Calculated properties

Q: What does r²SCAN on HSE06 geometries give for an Os interstitial (Os_{i}) in diamond cubic Si (charge +1, spin 1/2, about D2d symmetry, nucleus: Si with 4 Si at 2.35 to 2.36 Å, 4.53 Å from the atom with the most spin, mean of 4 alike) (remark: sensitive to the k-mesh)?
A: The net spin on the atom (in its Voronoi cell) is 0.018 electrons.

Q: What does r²SCAN on HSE06 geometries give for a vacant C site adjacent to Al replacing Si (Va_{C}–Al_{Si}) in 4H-SiC (4H polytype, charge 0, spin 1/2, on the hexagonal site of C and the quasi-cubic site of Si, about Cs symmetry, nucleus: Si with 4 C at 1.88 to 1.89 Å, 6.27 Å from the atom with the most spin, mean of 2 alike)?
A: The net spin on the atom (in its Voronoi cell) is 0.010 electrons.